Computed values

trigonal Ni₂In₃ in P3̄m1, substitutional Li on the Ni site (Li_Ni), 1 of 12 replaced by MACE-MPA-0 (machine-learned potential) => substitutional energy 0.0 eV